We ran rSCAN on Nb<sub>2</sub>C [P-3m1] (uniaxially strained by -2.4% along [0001]) and found that its V/N is 14 A^3/atom.
We ran PBEsol on PbGe<sub>8</sub>C [R3m] and found that its V/N is 22 A^3/atom.
When Ti<sub>2</sub>TaAl<sub>3</sub> [P-3m1] is calculated with r2SCAN, the V/N is 16 A^3/atom.
When PtRh3 [Pm-3m] is calculated with PET-MAD-S 1.6 (machine-learned potential), the V/N is 14 A^3/atom.